Calculated properties

formula  space group  case  theory  lowest q = 0 optical phonon frequency ν<sub>opt</sub> (minus sign if imaginary) [cm⁻¹]  average electronic part of the relative permittivity  direction-averaged n(0)  observed
Na<sub>2</sub>SiO<sub>3</sub>  Cmc2<sub>1</sub>  (010) in-plane biaxial strain of +2%, no out-of-plane cell relaxation  DFT-PBEsol  135.9  2.442  1.563  unstrained Na2SiO3 (Cmc21): refractive index 1.52 (at 589 nm)